At the HSE06 level, Ta4CuAgGa2 [No. 6] shows an atomic volume of 16.7 Å3/atom.